crystal & space group & system & functional & result & measured \\
\hline
Ga₈BiAs₇ & #216 & - & r2SCAN+rVV10 & theoretical density 5.70 g cm⁻³; decomposition energy (negative if stable) 37 meV per atom; cohesive energy per atom 3.36 eV per atom & - \\
Ho3GaO6 & Cmc21 & - & r2SCAN & theoretical density 8.43 g cm⁻³; decomposition energy (negative if stable) 2 meV per atom & - \\
FeSi₃₁B₁₆P₁₆ & #5 & - & r2SCAN & theoretical density 2.73 g cm⁻³; decomposition energy (negative if stable) 86 meV per atom; cohesive energy per atom 4.90 eV per atom & - \\
SrIn₂Sn₂ & #164 & - & r2SCAN & theoretical density 5.81 g cm⁻³; decomposition energy (negative if stable) 8 meV per atom; cohesive energy per atom 2.99 eV per atom; D(EF) 0.19 per eV per atom & - \\
RbNdTe2 & R-3m & - & r2SCAN+rVV10 & theoretical density 5.18 g cm⁻³; decomposition energy (negative if stable) -133 meV per atom & - \\
thallium(I) arsenate (Tl₃AsO₄) & #173 & - & r2SCAN+rVV10 & theoretical density 7.93 g cm⁻³; decomposition energy (negative if stable) -80 meV per atom; cohesive energy per atom 3.89 eV per atom & - \\
DyCu₄Al & #156 & - & r2SCAN & theoretical density 8.13 g cm⁻³; D(EF) 0.558 per eV per atom & - \\
Be₃₅MoO₃₆ & #156 & - & r2SCAN0 & theoretical density 3.27 g cm⁻³; decomposition energy (negative if stable) 92 meV per atom & - \\
Ca5Ga6O14 & Cmc21 & - & r2SCAN & theoretical density 4.13 g cm⁻³; decomposition energy (negative if stable) 2 meV per atom; cohesive energy per atom 5.28 eV per atom & - \\
Zr₂InN MAX phase & - & - & r2SCAN & theoretical density 7.40 g cm⁻³; decomposition energy (negative if stable) -18 meV per atom; cohesive energy per atom 5.87 eV per atom; D(EF) 0.40 per eV per atom & density = 7.53 g/cm³ (hexagonal, X-ray density) \\
TlBO₃ & #167 & - & r2SCAN+rVV10 & theoretical density 7.65 g cm⁻³; decomposition energy (negative if stable) -43 meV per atom; cohesive energy per atom 5.16 eV per atom & - \\
Y₅Ge₄ & #62 & - & PBEsol & theoretical density 5.81 g cm⁻³; decomposition energy (negative if stable) 4 meV per atom; D(EF) 0.54 per eV per atom & - \\
chalcopyrite copper gallium diselenide & - & - & r2SCAN+rVV10 & theoretical density 5.62 g cm⁻³; decomposition energy (negative if stable) -39 meV per atom; cohesive energy per atom 3.70 eV per atom & density = 5.56 g/cm³ (chalcopyrite), cohesive energy = 3.456 eV per atom (mass spectrometry) \\
CuAu & Imma & - & r2SCAN & theoretical density 14.87 g cm⁻³; decomposition energy (negative if stable) -4 meV per atom; cohesive energy per atom 3.71 eV per atom; D(EF) 0.26 per eV per atom & CuAu (tetra-auricupride, P4/mmm): density = 15.03 g/cm³ \\
Be₂Si₂As₃P & #5 & - & r2SCAN+rVV10 & theoretical density 3.76 g cm⁻³; decomposition energy (negative if stable) 3 meV per atom; cohesive energy per atom 4.10 eV per atom & - \\
ScFe₂BC & #63 & - & r2SCAN & theoretical density 5.55 g cm⁻³; decomposition energy (negative if stable) 75 meV per atom; cohesive energy per atom 5.78 eV per atom; D(EF) 0.34 per eV per atom & - \\
SrPr₇Nb₈O₃₂ & #5 & - & r2SCAN & theoretical density 5.86 g cm⁻³; decomposition energy (negative if stable) 29 meV per atom; D(EF) 0.31 per eV per atom & - \\
D019 Ti₃Ga & - & no spin & r2SCAN & theoretical density 5.48 g cm⁻³; cohesive energy per atom 4.57 eV per atom; D(EF) 0.598 per eV per atom & - \\
MgHgSi2P4 & I-4 & - & r2SCAN+rVV10 & theoretical density 4.05 g cm⁻³; decomposition energy (negative if stable) -2 meV per atom; cohesive energy per atom 3.63 eV per atom & - \\
PbNb2O6 & C2/c & - & r2SCAN & theoretical density 6.83 g cm⁻³; decomposition energy (negative if stable) -16 meV per atom; cohesive energy per atom 6.24 eV per atom & PbNb2O6 (changbaiite, R3m): density = 6.48 g/cm³ \\
Li₄Ni₃V₂Sb₃O₁₆ & #8 & - & r2SCAN+U & theoretical density 5.11 g cm⁻³; decomposition energy (negative if stable) 71 meV per atom & - \\
La₂Pd₂O₇ & #227 & - & r2SCAN & theoretical density 6.90 g cm⁻³; decomposition energy (negative if stable) -36 meV per atom; cohesive energy per atom 5.28 eV per atom & - \\
Al₂Si₂O₇ & #15 & - & r2SCAN & theoretical density 3.19 g cm⁻³; decomposition energy (negative if stable) 8 meV per atom; cohesive energy per atom 6.46 eV per atom & Al2Si2O7 (metakaolinite): density = 2.6 g/cm³ (298 K) \\
CaY₇Cr₈Te₈O₄₈ & #2 & - & r2SCAN+U & theoretical density 5.38 g cm⁻³; decomposition energy (negative if stable) 6 meV per atom; D(EF) 0.21 per eV per atom & - \\
K2UOS3 & Pnma & - & r2SCAN & theoretical density 3.90 g cm⁻³; decomposition energy (negative if stable) 45 meV per atom; cohesive energy per atom 4.57 eV per atom & - \\
Ba₂HfTiO₆ & #225 & - & r2SCAN & theoretical density 7.29 g cm⁻³; decomposition energy (negative if stable) 5 meV per atom; cohesive energy per atom 6.74 eV per atom & - \\
MgFe2Sb2O9 & Pnma & - & r2SCAN+U & theoretical density 4.66 g cm⁻³; decomposition energy (negative if stable) 325 meV per atom & - \\
InNb₆Te₃Se₅ & #174 & - & r2SCAN+rVV10 & theoretical density 7.45 g cm⁻³; decomposition energy (negative if stable) 7 meV per atom; cohesive energy per atom 5.09 eV per atom; D(EF) 0.29 per eV per atom & - \\
Ba₂PdO₃ & #71 & - & r2SCAN & theoretical density 6.78 g cm⁻³; decomposition energy (negative if stable) -59 meV per atom; cohesive energy per atom 4.98 eV per atom & - \\
TlGa₂₈Al₃O₄₈ & #1 & - & r2SCANh & theoretical density 5.98 g cm⁻³; decomposition energy (negative if stable) 13 meV per atom & - \\
Sr₇V₄Te₁₂O₄₁ & #2 & - & r2SCAN & theoretical density 4.88 g cm⁻³; decomposition energy (negative if stable) -4 meV per atom; cohesive energy per atom 4.73 eV per atom & - \\
Li₂AgF₄ & #14 & - & r2SCAN & theoretical density 4.38 g cm⁻³; decomposition energy (negative if stable) 49 meV per atom; cohesive energy per atom 3.68 eV per atom & - \\